{"compound": "HfTiGe₂", "space_group": "Pmma, no. 51", "method": "TPSS", "density of states within about 0.4 eV of the Fermi level [states/eV per atom]": 0.515}